First-principles data

crystal & case & method & remark & reaction energy with each species adsorbed separately [eV] \\
\hline
reaction Ir(hfac)(CO)2* → Ir(CF3C(O)CC(CF3)O)(CO)2* + H* on Ir(100) & hfac: hexafluoroacetylacetonate & r2SCAN+rVV10//rev-vdW-DF2 & this method puts whole depositions too far uphill & -0.55 \\
C2* → 2 C* on the Rh(100) surface & - & rev-vdW-DF2 & not checked against measurements & -1.88 \\